crystal, case, functional, remark, result
OSG network (SiCOH) of composition Si27C18O45H54 with 1.5 silicon atoms per CH3 group, "one HCl molecule, at one supercell's bottleneck, with a closest H–O contact of 1.91 Å and its centre 1.96 Å from the nearest atom of the empty host", r2SCAN+rVV10, the glass is a bond-switching model; a lower path may be missing, length of the hop over the barrier 1.3 Å; largest net move of an atom of the glass in the hop over the barrier 1.7 Å; barrier of that single hop from its shallower side (at coarser settings) 0.02 eV; barrier of that single hop from its deeper side (at coarser settings) 0.12 eV
Si dangling bond (Si₂Ge back-bonds) near the interface of SiO2 with Si0.5Ge0.5(001) strained to the Si lattice, "0.8 Å into the Si0.5Ge0.5 from interface 2, total charge 0, reaction: Si• + HF → Si-F + H", RPBE, "one path at one site in one model; the released atom ends up bonded, not free; not checked against measurements", energy of the initial state relative to the neutral dangling bond alone and HF in the gas 0.41 eV; energy of the transition state relative to the neutral dangling bond alone and HF in the gas 1.49 eV; energy of the final state relative to the neutral dangling bond alone and HF in the gas -0.41 eV; reaction energy from separated reactants to separated products 0.73 eV
step in which adsorbed CH2CCHC(CH2)O and adsorbed O react to give adsorbed CH2C(O)CHCCH and adsorbed OH on Mo(110), -, rev-vdW-DF2, not checked against measurements, reaction energy (each species adsorbed separately) 0.32 eV
reaction Si2H6* → 2 SiH3* on Si-terminated NiSi2(111) precovered with 3.3 acac per nm², "1.54 nm² cell, acac: acetylacetonate", harmonic transition-state theory on RPBE//rev-vdW-DF2, -, "log10 of the forward rate constant in s⁻¹ (200 °C) -15.5; log10 of the forward rate constant in s⁻¹ (300 °C) -11.0; log10 of the forward rate constant in s⁻¹ (400 °C) -7.9; log10 of the backward rate constant in s⁻¹ (300 °C, per site at unit coverages) -6.6; log10 of the reaction probability per collision from the gas (300 °C, if the layer doesn't block it) -25.9"
the reaction RhF6(g) + 2 (CH3)2NNH2(g) → Rh(s) + 2 CH3NCH2(g) + N2(g) + 6 HF(g), -, ωB97M(2) with measured sublimation enthalpies, the same calculation in ωB97M-V missed its lab check, reaction enthalpy at 298 K -9.61 eV
amorphous InGaZnO4 with 6.9 OH per nm², "reaction O-Sn(iPr)(NMe2)2* + H2O → O-Sn(iPr)(NMe2)(OH)* + HNMe2 (co-reactant's ligand exchange; following O-H* + Sn(iPr)(NMe2)3 → O-Sn(iPr)(NMe2)2* + HNMe2; the grafted Sn is bonded to two O of the surface), 1.16 nm² cell", transition-state theory on rev-vdW-DF2//r2SCAN+rVV10, r2SCAN+rVV10 missed its lab check on barriers; one patch of a glass that a learned potential made, "log10 of the rate constant of crossing the barrier in s⁻¹ (from the adsorbed state, 300 °C) 7.9; log10 of the rate constant of crossing the barrier in s⁻¹ (from the adsorbed state, 400 °C) 8.7"
CF over Ir(111) partly covered by a (2×2) O adlayer of one-quarter monolayer in fcc threefold hollows, molecularly adsorbed at 0.98 per nm², RPBE, "at best metastable, as a reacted form is lower in r2SCAN+rVV10; a bond of the surface opens", shortest bond from adsorbate C to surface Ir 1.98 Å
wurtzite AlN with Zn on 8.33% of the cation sites and Ti on 8.33% of the cation sites, "(0001) film at -2% biaxial strain, one quasi-random Al40Zn4Ti4N48 cell", LDA, not checked against measurements, longitudinal sound speed along c at open circuit 10.30 km/s
ZrO2/SiO2 on Si(001), model's 2 O atoms bonded to three Zr and one Si in the amorphous ZrO2 in a stack, PBEsol on HSE06 geometries, atoms' shifts narrowly missed their lab check; one small model of the interface; includes this model's interface dipole, mean initial-state O 1s binding-energy shift (relative to the mean line inside the amorphous SiO2 on the channel's upper face) 0.49 eV; lowest initial-state O 1s binding-energy shift (relative to the mean line inside the amorphous SiO2 on the channel's upper face) 0.48 eV; highest initial-state O 1s binding-energy shift (relative to the mean line inside the amorphous SiO2 on the channel's upper face) 0.50 eV
reactant complex of the gas-phase oxidative addition Rh(MeCp) + NH3 → RhH(MeCp)(NH2), spin triplet, r2SCAN-D4//ωB97X-D3(BJ), not checked against measurements, enthalpy at 298 K relative to the separated reactants -119.9 kJ/mol
hydroxylated m-ZrO2(-111) slab carrying 4.5 bridging OH per nm², "reaction O-H* + Ru(EtCp)2 → O-Ru(EtCp)* + EtCpH (Ru(EtCp)2 = bis(ethylcyclopentadienyl)ruthenium) at a full inhibitor layer of aniline (bound by aniline + OH* → C6H6N* + H2O; 2.3 per nm²), A = 1.33 nm² per cell", r2SCAN+rVV10, "not checked against measurements; from a constrained structure, not a true saddle", "transition-state energy (relative to the separated reactants) 1.02 eV; activation barrier (from the adsorbed state) 2.04 eV; shift of the transition-state energy by the inhibitor (inhibited less uninhibited surface, each at its best site) 0.24 eV"
alpha-GaN, "rhodium on the gallium site (Rh_Ga), net magnetization 1 μB (q = +1), 2 μB (q = 0)", DD-r2SCAN, such values missed their lab check, "relaxation energy (charge +1, from the geometry of charge 0) 0.59 eV; Huang Rhys factor (charge +1, from the geometry of charge 0) 12; effective phonon energy (charge +1, along the +1/0 configuration coordinate) 44 meV; relaxation energy (charge 0, from the geometry of charge +1) 0.64 eV; Huang Rhys factor (charge 0, from the geometry of charge +1) 13; effective phonon energy (charge 0, along the +1/0 configuration coordinate) 44 meV"